Formula; System; Theory; Remark; Result
Cl substituting for Ni at the Σ3 (112)[1-10] symmetric tilt grain boundary in CsCl-type NiAl; 2.49 solute atoms per nm²; PBEsol + Landauer transport; "the same calculation in r2SCAN missed its lab check on pure metals' clean boundaries; the solute changed the boundary's structure"; "additional specific resistance due to the solute 0.485 fΩ m²; areal resistance 0.765 fΩ m²; electron reflection coefficient R (mean) 44.6 %; Landauer–Büttiker conductance per unit area 0.5823 ×10¹⁵ S/m²"
interstitial C at the (8 -9 1 12)/(3 2 -5 -18) asymmetric grain boundary (64°) of hcp Ru; position 89 in the MLIP stability order of 106 sites (most stable = 1), coverage of 0.8 solute atoms per nm²; r2SCAN + Landauer transport; this method missed its lab check on pure metals' clean boundaries; "additional specific resistance due to the solute 0.061 fΩ m²; areal resistance 0.753 fΩ m²; ⟨R⟩ for electrons impinging from the (8 -9 1 12) grain 55.6 %; ⟨R⟩ for electrons impinging from the (3 2 -5 -18) grain 57.4 %; Landauer–Büttiker conductance per unit area 0.7509 ×10¹⁵ S/m²"
S impurity in a Σ7 [-111](321) symmetric tilt boundary of BCC Mo; interstitial solute, 5.38×10¹⁴ atoms/cm²; r2SCAN + Landauer transport; "this method missed its lab check on pure metals' clean boundaries; may not be converged"; "additional specific resistance due to the solute 0.314 fΩ m²; areal resistance 1.08 fΩ m²; electron reflection coefficient R (mean) 56.3 %; Landauer–Büttiker conductance per unit area 0.5206 ×10¹⁵ S/m²"
interstitial C at the Σ27 35.4° asymmetric GB (1 -4 1)/(-11 -4 5) in fcc Rh; position 3 in the MLIP stability order of 129 sites (most stable = 1), coverage of 1.09 solute atoms per nm²; PBEsol + Landauer transport; the same calculation in r2SCAN missed its lab check on pure metals' clean boundaries; "additional specific resistance due to the solute 0.022 fΩ m²; areal resistance 0.478 fΩ m²; ⟨R⟩ for electrons impinging from the (1 -4 1) grain 52.9 %; ⟨R⟩ for electrons impinging from the (-11 -4 5) grain 52.5 %; Landauer–Büttiker conductance per unit area 1.104 ×10¹⁵ S/m²"
Cl-doped Σ5 (310)[001] symmetric tilt grain boundary in fcc Cu; substitutional at Cu site, 1.24 solute atoms/nm²; PBEsol + Landauer transport; the same calculation in r2SCAN missed its lab check on pure metals' clean boundaries; "additional specific resistance due to the solute 0.161 fΩ m²; areal resistance 0.313 fΩ m²; electron reflection coefficient R (mean) 26.4 %; Landauer–Büttiker conductance per unit area 0.8443 ×10¹⁵ S/m²"
CsCl-type RuAl Σ3 (111)[1-10] symmetric tilt boundary with Ti replacing Ru; 6.49 at/nm² of solute; LAK + Landauer transport; "the same calculation in r2SCAN missed its lab check on pure metals' clean boundaries; may not be converged"; "additional specific resistance due to the solute 4.12 fΩ m²; areal resistance 5.65 fΩ m²; electron reflection coefficient R (mean) 88.7 %; Landauer–Büttiker conductance per unit area 0.1570 ×10¹⁵ S/m²"
S substituting for Sc at the Σ11 (113)[1-10] symmetric tilt grain boundary in L12 Al3Sc; 0.9 at/nm² of solute; LAK + Landauer transport; "the same calculation in r2SCAN missed its lab check on pure metals' clean boundaries; may not be converged"; "additional specific resistance due to the solute 0.050 fΩ m²; areal resistance 1.82 fΩ m²; electron reflection coefficient R (mean) 51.0 %; Landauer–Büttiker conductance per unit area 0.2796 ×10¹⁵ S/m²"
Si at the Σ11 (113)[1-10] STGB of Al (fcc); substitutional at Al site, 7.56 solute atoms/nm²; LAK + Landauer transport; "the same calculation in r2SCAN missed its lab check on pure metals' clean boundaries; may not be converged"; "additional specific resistance due to the solute 0.052 fΩ m²; areal resistance 0.413 fΩ m²; electron reflection coefficient R (mean) 36.8 %; Landauer–Büttiker conductance per unit area 0.8910 ×10¹⁵ S/m²"
asymmetric CSL boundary of fcc Ir with an C interstitial, Σ75, 52.2°, (3 -4 0)/(2 -11 10); position 51 in the MLIP stability order of 160 sites (most stable = 1), coverage of 0.9 solute atoms per nm²; PBEsol + Landauer transport; the same calculation in r2SCAN missed its lab check on pure metals' clean boundaries; "additional specific resistance due to the solute 0.003 fΩ m²; areal resistance 0.576 fΩ m²; ⟨R⟩ for electrons impinging from the (3 -4 0) grain 54.4 %; ⟨R⟩ for electrons impinging from the (2 -11 10) grain 53.7 %; Landauer–Büttiker conductance per unit area 0.9389 ×10¹⁵ S/m²"
S substituting for Co at the Σ9 (221)[1-10] symmetric tilt grain boundary in fluorite CoSi2; 0.79 at/nm² of solute; r2SCAN + Landauer transport; "this method missed its lab check on pure metals' clean boundaries; the solute hardly binds there; the solute's site lies off the boundary plane; may not be converged"; "additional specific resistance due to the solute 0.070 fΩ m²; areal resistance 2.05 fΩ m²; electron reflection coefficient R (mean) 62.5 %; Landauer–Büttiker conductance per unit area 0.3043 ×10¹⁵ S/m²"
C_i at the (131) twin boundary in TiSi2 (C54); 1.37 nm⁻² solute, setting a < b < c; PBEsol + Landauer transport; "the same calculation in r2SCAN missed its lab check on pure metals' clean boundaries; may not be converged"; "additional specific resistance due to the solute -0.24 fΩ m²; areal resistance 1.68 fΩ m²; electron reflection coefficient R (mean) 51.1 %; Landauer–Büttiker conductance per unit area 0.3045 ×10¹⁵ S/m²"
Co substituting for Al at the (211) twin boundary in θ-CuAl2; 2.71 at/nm² of solute; LDA + Landauer transport; "the same calculation in r2SCAN missed its lab check on pure metals' clean boundaries; may include another fault beside the boundary; what a magnetic solute adds depends strongly on the functional; the functionals differ on the solute's moment; may not be converged; its magnetic state is unsure"; "additional specific resistance due to the solute 0.438 fΩ m²; areal resistance 1.29 fΩ m²; electron reflection coefficient R (mean) 56.3 %; Landauer–Büttiker conductance per unit area 0.4373 ×10¹⁵ S/m²"